single gas-phase pair of neutral Cl and Bi atoms, for the lowest-energy unrestricted determinant found by scalar-relativistic r²SCAN => ⟨S²⟩ at 0.3 Å 0.00, ⟨S²⟩ at 0.35 Å 0.00, ⟨S²⟩ at 0.4 Å 0.00, ⟨S²⟩ at 0.45 Å 0.00, ⟨S²⟩ at 0.5 Å 6.01, ⟨S²⟩ at 0.6 Å 2.42
α-cristobalite SiO2(101) with 4.9 Q³ silanols/nm², Ru atom (in a molecule with no bond to the surface; bonded to 10 C) of intact adsorbed RuCp2, coverage = 0.61/nm2 by r²SCAN+rVV10 => Ru-C bond length (min) 2.17 angstrom, d_max(Ru–C) 2.20 angstrom, perpendicular height above the outermost heavy atom of the adsorbate-free substrate 2.4 angstrom
H-covered Si(110) surface, apart from the reacting sites, reaction SiH3* → SiH* + H2(g) (elimination from an adsorbed fragment; the group's H leaves with one of its own H atoms) at two bonded surface atoms (Ge-SiH3 and Ge-H), 1.25 nm² simulation cell by transition-state theory on RPBE//r²SCAN+rVV10 (remark: not checked against measurements) => log10 of the rate constant in s⁻¹ at 400 °C -1.4, log10 of the rate constant in s⁻¹ at 600 °C 2.0, log10 of the rate constant in s⁻¹ at 800 °C 4.2, log10 of the rate constant in s⁻¹ at 1000 °C 5.7
Br/Ru(0001) with 15.9 Br atoms nm⁻² adsorbed on the originally clean surface, removal of one surface atom as RuBr2(g), in-plane supercell area: 0.76 nm2 by rev-vdW-DF2//r²SCAN+rVV10 (remark: not checked against measurements; a rebuilt layer, which a real surface needn't reach; an upper bound) => lowest-energy removal cost among the sites examined, any ligands taken off the surface 2.92 eV
pyridine adsorbed on Si(100)-(2×1), with one H on each dimer atom, coverage 0.85 × 10¹⁴ cm⁻², molecular state by CCSD(T)-corrected RPA+rSE//r²SCAN+rVV10 (remark: not checked against measurements) => adsorption energy E_ads (negative = exothermic) -0.30 eV
oxygen interstitial close to the amorphous SiO2/amorphous InGaZnO4 interface, 3.0 Å into the amorphous InGaZnO4 from interface 2, bonded to 1 In + 1 O at charge +1, bonded to 3 In at charge -2, Fermi level at the VBM of amorphous InGaZnO4, against O2 molecules by DFT-r2SCAN (remark: one site in one model; not checked against measurements) => ΔHf (q = -1) 2.29 eV
InGaZnO4 [P2/m], Al on Ga's site next to Al on Zn's site, Ga and Zn ordered in rows, charge +1, atom: Al with 5 O at 1.82 to 2.06 Å, part of the defect by DFT-r2SCAN => ground-state Bader charge of Al 2.50 e
CaBe2Ge2-type Pd2SrSb2, cell and coordinates from the r²SCAN meta-GGA by PBEsol + Boltzmann transport with a constant mean free path (remark: not checked against measurements) => orbital contribution to the transverse MR ratio (3-axis avg., B·λ = 100 T·nm) 3.2 %, orbital contribution to the transverse MR ratio (3-axis avg., B·λ = 1000 T·nm) 63 %, longitudinal orbital magnetoresistance Δρ/ρ at Bℓ = 100 T nm, averaged over three axes 1.2 %, longitudinal orbital magnetoresistance Δρ/ρ at Bℓ = 1000 T nm, averaged over three axes 14 %
alpha-Si3N4, C replacing N, 2a site, CN = 3 (Si), d_avg = 1.73 Å by DFT-HSE06 (remark: not checked against measurements) => zero-phonon line (ZPL) for electron capture at q = 0 3.59 eV, relaxation energy for electron capture in charge state 0 0.94 eV, ⟨ħω⟩ (e⁻ capture, initial q = 0) 93 meV, lower bound on the electron–phonon coupling strength (Huang–Rhys S) for electron capture at defect charge 0 10.1, classical electron capture barrier for charge state 0 1.86 eV, luminescence peak if a centre of charge 0 captures an electron radiatively 2.65 eV
a-In–Ga–Zn–O with cation ratio In:Ga:Zn = 2:1:3, Zn atom (bonded to 4 O at 1.94 to 2.01 Å), defect-free quenched configuration #2 by LAK on r²SCAN geometries (remark: such values missed their lab check; a learned potential made the glass; the sign means little, as η is near 1) => ⁶⁷Zn C_Q 11.6 MHz
gas-phase reaction AlH2Br → AlH + HBr by transition-state theory on CCSD(T)//PBE0-D3(BJ) with Lindemann falloff (remark: the same calculation in ωB97M-V missed its lab check on main-group rates) => log10(k_uni/s⁻¹) at 300 °C, 100 Pa N2 buffer gas -14.2
the reaction CH3CH(CH3)OH* → CH3CH(CH2)OH* + H* on W(110) by rev-vdW-DF2 (remark: this method missed its lab check) => forward activation barrier from the adsorbed reactant 0.68 eV, apparent activation energy relative to the gas-phase reactant -0.36 eV